Computed values

| Crystal | System | Theory | Remark | ¹⁷O quadrupole coupling constant (C_Q) [MHz] |
|---|---|---|---|---|
| low-density a-InGaZnO4 model with ρ = 4.75 g·cm⁻³ | O atom (bonded to 2 In and 1 Zn at 1.82 to 2.12 Å), defect-free quenched configuration #7 | r2SCAN with semicore states | such values missed their lab check; a learned potential made the glass; the sign means little, as η is near 1 | 2.73 |